First-principles data

| crystal | system | theory | remark | upper temperature limit of the ALD window (scanned from 50 to 400 °C) [°C] |
|---|---|---|---|---|
| Rh thermal ALD on Rh(211) with Rh(CH2CHCH2)(CO)2 as the precursor and H2 as the co-reactant | doses: 10 Pa for 2 s then 100 Pa for 10 s, with 5 s purges | a mean-field microkinetic model on r²SCAN+rVV10//rev-vdW-DF2 (worse than guessing on published processes) | this model missed its lab check; every site acts as a step edge in the model; the precursor already loosens a ligand as it lands; the model has no sink for the precursor's carbon, so any that stays limits growth; no sign that the precursor is stable; the slab's lower magnetic state isn't used | 400 |
| thermally activated ALD of Ir on the (111) face of iridium by dosing (EtCp)Ir(1,3-CHD) and then N2O | doses: 10 Pa for 2 s then 100 Pa for 10 s, with 5 s purges, chd: 1,3-cyclohexadiene | a mean-field microkinetic model on r²SCAN+rVV10//rev-vdW-DF2 (worse than guessing on published processes) | this model missed its lab check; the model has no sink for the precursor's carbon, so any that stays limits growth; no sign that the precursor is stable | 400 |